Calculated properties

compound; case; functional; remark; effective U for charge state 0 [eV]
C atom in an interstitial position near the boundary between nitrided SiO2 and 4H-SiC polar faces; 5.6 Å into the amorphous SiO2 from interface 1, the Si face, (0001), of 4H-SiC against nitrided SiO2, bonded to 1 O + 1 Si at charge +2, bonded to 1 O + 2 Si at charge -1; TASK; "one site in one model; includes a wider rearrangement of the stack; the same calculation in HSE06 missed its lab check"; 3.89